Calculated properties

compound  theory  remark  diffusion barrier for hops on the terrace above the step [eV]  ledge diffusion barrier, hopping at the foot of the step [eV]  E_hop for descent over the step (from the upper edge) [eV]  Ehrlich–Schwöbel barrier via hopping (saddle-point energy at the step minus that on the terrace) [eV]  Ea for step descent by exchange (initial state at the upper step edge) [eV]  additional step-edge barrier for exchange descent, taken as descent saddle energy minus terrace saddle energy [eV]
single Ir adatom at an Bi-substituted B-type step of Ir(111), with every second edge atom replaced by Bi  RPBE  the same calculation in r2SCAN+rVV10 missed its lab check on barriers; the adatom is metastable, as it's lower once it enters or rearranges the surface; it may sink or react before it hops; the added element's arrangement is assumed  0.300  0.951  1.367  0.968  0.601  0.201
single Al adatom at a type-A step edge (square microfacet) of Pt(111)  RPBE  the same calculation in r2SCAN+rVV10 missed its lab check on barriers  0.225  0.756  0.450  0.146  0.166  -0.139
single Al adatom at a type-A step edge (square microfacet) of Ru(0001)  r2SCAN+rVV10  this method missed its lab check on barriers; the slab's magnetism may be an artefact  0.208  0.681  0.357  0.421  0.515  0.579
isolated Rh adatom at an Cu-alloyed A-type step edge on Rh(111) (Cu in alternate edge sites)  PBEsol  the same calculation in r2SCAN+rVV10 missed its lab check on barriers; the added element's arrangement is assumed  0.191  0.892  1.021  0.878  0.371  0.228